First-principles data

compound & system & theory & remark & energy cost of dividing into two surface-bound clusters with 3 and 2 atoms [eV] \\
\hline
a 5-atom Fe cluster on monolayer 1T-HfS2 & lowest form found, unreacted with the surface & rev-vdW-DF2 & the same calculation in r2SCAN+rVV10 missed its lab check; rests on an intact structure that is metastable against reacting with the surface; a cluster reacted with the surface in this method; the flat form isn't level & 0.14 \\